DFT results

## 2 added H at a regular Ge-Ge bond near the GeO₂/Ge(001) interface, 1.1 angstroms inside the germanium from interface 1
hybrid DFT (HSE06) results
remark: one site in one model; the passivant doesn't stay bonded at the defect; its depth differs with its charge; not checked against measurements
binding energy (positive if bound) relative to 2 separate atoms of interstitial H 6.3 Å into the Ge (Fermi level at the VBM of Ge): 2.43 eV